Formula; Symmetry; Case; Functional; Remark; Change in rigid work of separation per P atom relative to the pure crystal [eV]; Ideal cleavage strength (rigid separation) [GPa]; Relative shift of the maximum traction from the pure-crystal value [%]
Cu; Fm-3m; brittle cleavage along a (111) sheet of P solutes occupying Cu lattice sites, Γ_P = 4.52 nm⁻² (1 per 4 primitive 2D cells), cell charge q = 0, cleaved between atomic planes spaced by 2.06 Å; r2SCAN; not checked against measurements; -0.95; 18.0; -18.9